First-principles data

Within r²SCAN, Sr3RuO6 (C2/m) is found to have an avg. 1NN shell distance (Sr site) of 2.503 Å.
Sr4N4ClF (C2) was studied in r²SCAN, where its avg. 1NN shell distance (Sr site) equals 2.720 Å.
Within r²SCAN, Sr2CPNIBr (Pm) is found to have an avg. 1NN shell distance (Sr site) of 3.151 Å.